DFT results

GGA-PBEsol predicts that Ga2HgPt6Mg3 (space group I4/mmm) has a theoretical density of 14.35 g/cm^3 and a D(EF) of 0.22 per eV per atom.
r²SCAN gives Y7TiIr16O48 (space group P31m) (remark: the magnetic order is undecided) a magnetic moment of 0.00 μB per atom.
r²SCAN gives Hg2Ag3NaGe2S8 (space group P-4) a formation energy of -0.42 eV/atom.
HSE gives IrY7O12 (space group R-3) a formation energy of -3.35 eV/atom.
r²SCAN gives Nb8Ag5O24 (space group P222) a volume per atom of 12.6 Å³/atom.
r²SCAN gives NaNiVO4 (space group P4122) a compression modulus of 134 GPa.
r²SCAN gives BeNa2SiSe4 (space group C2) a magnetic moment of 0.00 μB per atom.
r²SCAN predicts that AuCa (space group Pnma) has a shear modulus of elasticity of 22 GPa and a Young's modulus E of 58 GPa.
HSE predicts that Hf2Sr5N6 (space group C2/m) has a calculated smallest direct gap of 2.51 eV and a calculated electronic band gap Eg with SOC included of 2.21 eV.
r²SCAN predicts that a CuAgSiSe3(021) slab (space group Cc) has a surface energy σ of 0.31 J/m².
r²SCAN+rVV10 predicts that LiZnP (space group F-43m) has a compression modulus of 72 GPa.
r²SCAN gives Fe14CoGa (space group Cmmm) a theoretical density of 8.02 g/cm^3, a decomposition energy ΔEd (compound minus competing phases) of 6 meV/atom, a crystal binding energy relative to isolated atoms of 4.62 eV/atom and a D(EF) of 0.45 per eV per atom.
r²SCAN+rVV10 predicts that Bi5Se8 (space group R-3m) has a formation energy of -0.37 eV/atom.
GGA-PBEsol gives YbNi4Si (space group Cmmm) a magnetic moment of 0.00 μB per atom.
GGA-PBEsol predicts that an iridium monoboride(100) slab (space group Cmcm) has a surface energy σ of 1.26 J/m².
HSE predicts that Ac6O5I6 (space group Pmm2) has a calculated Eg of 1.01 eV.
r²SCAN gives a neutral vacant oxygen site in silver tantalate (space group R-3c) (μ_O at the O-rich limit) an E_f of 4.90 eV.
r²SCAN+rVV10 predicts that an OsIrSbTeSeS(101) slab (space group P21) (remark: may be polar) has a surface energy σ of 1.51 J/m².
r²SCAN predicts that Ta2N3 (space group P63/mmc) has a volume per atom of 12.7 Å³/atom.
r²SCAN gives a Zr3SrC2N2(01-18) slab (space group R-3m) a work function of 2.94 eV.
r²SCAN+rVV10 predicts that TaCo8Se18 (space group R-3m) has a compression modulus of 55 GPa.
r²SCAN gives an InPd2Ti2(201) slab (space group P4/mbm) a r2SCAN molecular adsorption energy of CH4 of -0.22 eV.
r²SCAN gives an In2Sr6NF(100) slab (space group I4/mmm) a surface energy σ of 0.64 J/m².
r²SCAN gives Pd13Tl3 (space group Pmm2) a volume per atom of 16.2 Å³/atom.